1. Cu2AuAsTe4 in I-42m, tetragonal: HSE03 mean atomic volume 27.9 Å³/atom
2. InPS in P2_1/m, monoclinic: AM05 mean atomic volume 20.3 Å³/atom
3. Al4NiAg3 in P4/mmm, tetragonal: r2SCAN+rVV10 mean atomic volume 15.0 Å³/atom
4. Mn2GaSi in P4/mmm: PET-OMat-S (machine-learned potential) mean atomic volume 12.6 Å³/atom
5. AlRbSe2 in R-3m, rhombohedral: PET-OMat-S (machine-learned potential) mean atomic volume 25.9 Å³/atom
6. Mg2TaCu in I4/mmm: r2SCAN-L mean atomic volume 17.1 Å³/atom
7. AlZn2AuLa in Imm2, orthorhombic: PET-OMat-S (machine-learned potential) mean atomic volume 20.6 Å³/atom
8. TiZrSe2S4 in Pm, monoclinic: rVV10 mean atomic volume 21.3 Å³/atom
9. Pb2BiNbO6 in C2/m: HSE06 mean atomic volume 15.0 Å³/atom
10. Hg2Cd3S4Te in Imm2, orthorhombic, pressurized to 4 GPa: r2SCAN+D4 mean atomic volume 25.4 Å³/atom
11. ZnCd3Se4 in P-43m, cubic, pressurized to 10 GPa: r²SCAN mean atomic volume 23.8 Å³/atom
12. RuMoV2N2 in C2, monoclinic: PET-MAD-S 1.6 (machine-learned potential) mean atomic volume 11.0 Å³/atom